Simulation summary

Crystal & Space group & Theory & Remark & Magnetization M [μB per atom] \\
\hline
CsAmO4 & P21/c & r2SCAN & the magnetic order is undecided & 0.3 \\
Ba5In2Se6 & R-3m & r2SCAN & - & 0.0 \\
BeAl9BO16 & R3m & r2SCAN & - & 0.0 \\
WCl3 & P63/mcm & r2SCAN+U+rVV10 & - & 0.0 \\
HgIn₂Te₃Se & P2₁2₁2₁, No. 19 & r2SCAN+rVV10 & - & 0.0 \\
Ca₄YIr & I4/m, No. 87 & r2SCAN & - & 0.0 \\
Sc₄Zr₃O₁₂ (scandium zirconate) & R3, No. 146 & r2SCAN & - & 0.0 \\
ZnCoCr₄O₈ & F4̄3m, No. 216 & r2SCAN+U & the magnetic order is undecided & 0.0 \\
B₃AsSe₂ & P6₃mc, No. 186 & r2SCAN+rVV10 & - & 0.0 \\
Ti₆Si₂P & P6̄2m, No. 189 & r2SCAN & - & 0.0 \\
2H-copper gallium oxide & P6₃/mmc, No. 194 & r2SCAN & - & 0.0 \\
Zn₂AlO₂N & Cmc2₁, No. 36 & r2SCANh & - & 0.0 \\
AgMgGaSe₃ & Cm, No. 8 & r2SCAN+rVV10 & - & 0.0 \\
FeB₂P₃O₁₂ & C2, No. 5 & r2SCAN+U & - & 0.0 \\
KInSe₂ & Pbca, No. 61 & r2SCAN & - & 0.0 \\
Lu₄HfGe₂O₁₂ & Pmmn, No. 59 & HSE06 & - & 0.0 \\